Calculated properties

When Ga$_2$In$_2$NSb$_3$ (No. 99) is calculated with HSE06 (remark: doubtful: the cells may differ in a second way, such as a distortion that only some of them made, so their differences needn't come from the stated change), the density of states within about 0.2 eV of the Fermi energy is 0.362 states/eV per atom.
We ran PBEsol on AlNi$_4$La (No. 65) and found that its density of states within about 0.2 eV of the Fermi energy is 0.456 states/eV per atom.
When Ni$_2$VTe$_6$ (No. 12) (at 6 GPa) is calculated with HSE06+D3(BJ), the density of states within about 0.2 eV of the Fermi energy is 0.318 states/eV per atom, the near-E$_F$ spin polarization is 41.98 % and the highest spin moment of any atom is 1.989 μB.
We ran rev-vdW-DF2 on arsenic pentaselenide (No. 12) (using the As$_2$Te$_5$ cell parameters) and found that its density of states within about 0.2 eV of the Fermi energy is 0.351 states/eV per atom.
When GaNiSi$_2$O$_6$ (No. 146) is calculated with PBEsol, the density of states within about 0.2 eV of the Fermi energy is 0.509 states/eV per atom, the near-E$_F$ spin polarization is -96.22 % and the highest spin moment of any atom is 0.998 μB.
We ran r2SCAN on GaFe$_3$N (No. 63) (+1.5% equibiaxial strain in (001)) and found that its density of states within about 0.2 eV of the Fermi energy is 0.719 states/eV per atom, its near-E$_F$ spin polarization is -34.58 %, its highest spin moment of any atom is 2.406 μB, its energy difference ΔE with respect to the unstrained lattice is 3.092 meV atom⁻¹ and its avg. in-plane stress (+ = tension) is 2.882 GPa.
We ran optB88-vdW on Ca2Pt2GaSn3 (Cm) (at 1.5 GPa) and found that its density of states within about 0.2 eV of the Fermi energy is 0.337 states/eV per atom.
When CdGa2 (I4/mmm) is calculated with LDA (remark: doubtful), the density of states within about 0.2 eV of the Fermi energy is 0.395 states/eV per atom and the mean Fermi speed is 12.32 10⁵ m/s.
We ran WC on AgAu$_6$Nb (No. 12) (-2.4% uniaxial deformation along [001]) and found that its density of states within about 0.2 eV of the Fermi energy is 0.461 states/eV per atom.
We ran HSE06 on Mo2Al3 (I4/mmm) (+1.2% biaxial strain in the (001) plane) and found that its density of states within about 0.2 eV of the Fermi energy is 0.289 states/eV per atom, its energy difference ΔE with respect to the unstrained lattice is 4.217 meV atom⁻¹ and its avg. in-plane stress (+ = tension) is 3.573 GPa.
When BiCuAg (No. 139) (+1.2% uniaxial deformation along [100]) is calculated with LDA, the density of states within about 0.2 eV of the Fermi energy is 0.432 states/eV per atom, the energy difference ΔE with respect to the unstrained lattice is 0.577 meV atom⁻¹ and the σ (uniaxial, tension positive) is 0.885 GPa.
We ran r2SCAN+rVV10 on Au$_3$MnTi$_4$ (No. 123) (using the Ti$_4$MnCu$_3$ cell parameters) and found that its density of states within about 0.2 eV of the Fermi energy is 0.798 states/eV per atom, its near-E$_F$ spin polarization is 16.52 % and its highest spin moment of any atom is 0.894 μB.
When Al$_2$Cu$_3$PdZr$_2$ (No. 156) is calculated with HSE06, the density of states within about 0.2 eV of the Fermi energy is 0.265 states/eV per atom.
We ran PBEsol on Ni$_3$Ir$_3$Hf$_2$ (No. 47) (+1.5% equibiaxial strain in (010)) and found that its density of states within about 0.2 eV of the Fermi energy is 0.873 states/eV per atom, its energy difference ΔE with respect to the unstrained lattice is 6.959 meV atom⁻¹ and its avg. in-plane stress (+ = tension) is 5.218 GPa.
We ran HSE06 on In$_2$CuSnNi$_2$ (No. 187) and found that its density of states within about 0.2 eV of the Fermi energy is 0.393 states/eV per atom.
When Ti3Sn (Pm-3m) (+1.2% biaxial strain in the (110) plane) is calculated with LDA, the density of states within about 0.2 eV of the Fermi energy is 1.460 states/eV per atom, the mean Fermi speed is 1.915 10⁵ m/s, the energy difference ΔE with respect to the unstrained lattice is 3.687 meV atom⁻¹ and the avg. in-plane stress (+ = tension) is 2.800 GPa.